Calculated properties

We ran PBE+D3(BJ) on Hf2ZrSe6 in C2/m and found that its lattice parameter a is 19.33 angstrom, its length of lattice vector b is 3.727 angstrom, its c is 6.062 angstrom, its calculated density is 7.011 g cm⁻³, its average nearest-neighbor distance ⟨dNN⟩ is 2.670 angstrom and its interaxial angle β in the conventional cell is 90.04 °.